Q: What does PBEsol with the coupling to phonons give for PdBi3 (Pnma, #62)?
A: The Sommerfeld coefficient γ is 8.96 mJ/(mol K²).

Task: estimate the PBEsol with the coupling to phonons result for Sc2VMoC4 (R-3m).
Answer: Sommerfeld coefficient γ 7.24 mJ/(mol K²)

Q: What does PBEsol with the coupling to phonons give for LiMgCoB6 (Pmma)?
A: The Sommerfeld coefficient γ is 8.21 mJ/(mol K²).

Task: estimate the PBEsol with the coupling to phonons result for Pb3Sn2 (Cmcm).
Answer: Sommerfeld coefficient γ 14.32 mJ/(mol K²)

Q: What does PBEsol with the coupling to phonons give for ThRuAsO (P4/nmm, #129)?
A: The Sommerfeld coefficient γ is 14.04 mJ/(mol K²).

Q: What does PBEsol with the coupling to phonons give for Li5RhN4 (P4/m)?
A: The Sommerfeld coefficient γ is 10.03 mJ/(mol K²).

Task: estimate the PBEsol with the coupling to phonons result for YRuSi3 (I4mm).
Answer: Sommerfeld coefficient γ 7.02 mJ/(mol K²)

Q: What does PBEsol with the coupling to phonons give for TiNbC2 (R-3m, #166)?
A: The Sommerfeld coefficient γ is 4.39 mJ/(mol K²).